We ran r²SCAN on Se_Cl (site 1 of 2) in Cs4AuHCl2 [P2/m] (1 in every 8 substituted) and found that its unit-cell parameter a is 8.612 Å, its b-axis lattice constant is 4.954 Å, its unit-cell edge length c is 8.519 Å, its average distance from the dopant site to its 6 nearest neighbors is 3.682 Å and its volume change per atom is 0.801 %.